Within DFT-r2SCAN, CuPdY2 in #123 is found to have a N(E_F) of 0.69 per eV per atom.
Within DFT-r2SCAN, Zn4Pd4Ca3 in #71 is found to have a N(E_F) of 0.38 per eV per atom.
Within r²SCAN+rVV10, CeAu2Cl6 in C2/c is found to have a N(E_F) of 0.47 per eV per atom.
La2YIn in I4/mmm was studied in DFT-r2SCAN, where its N(E_F) equals 1.12 per eV per atom.
Within DFT-r2SCAN, In2RuLi in #225 is found to have a N(E_F) of 0.49 per eV per atom.
In2Pt4YCa in #187 was studied in DFT-r2SCAN, where its N(E_F) equals 0.37 per eV per atom.
Within DFT-r2SCAN, Ag6Zn5 in C2/m is found to have a N(E_F) of 0.25 per eV per atom.
Within DFT-r2SCAN, SnAu3Ca2 in #69 is found to have a N(E_F) of 0.28 per eV per atom.
TaMo5 in P4/mmm was studied in DFT-r2SCAN, where its N(E_F) equals 0.50 per eV per atom.
Ga9Ag2Sr3 in #71 was studied in DFT-r2SCAN, where its N(E_F) equals 0.22 per eV per atom.
Within DFT-r2SCAN, AlZnPd14 in #123 is found to have a N(E_F) of 1.12 per eV per atom.
RhTi2C in #166 was studied in DFT-r2SCAN, where its N(E_F) equals 0.59 per eV per atom.
Within DFT-r2SCAN, Al2Eu3Ge4 in #12 is found to have a N(E_F) of 0.27 per eV per atom.
Within DFT-r2SCAN, GaNb14Ta in #123 is found to have a N(E_F) of 1.25 per eV per atom.
Within DFT-r2SCAN, In5Pd2Zr4 in #10 is found to have a N(E_F) of 0.47 per eV per atom.
Within DFT-r2SCAN, LaFe2Si2 in I4/mmm is found to have a N(E_F) of 0.53 per eV per atom.